Calculated properties

Q: What does GGA-PBEsol give for Re2N3F3 (C2) (+1.5% uniaxial strain along [001], other dimensions held)?
A: The ΔE vs. the undeformed cell is 1.460 meV per atom and the longitudinal stress in uniaxial tension (+) or compression (−) is 3.120 GPa.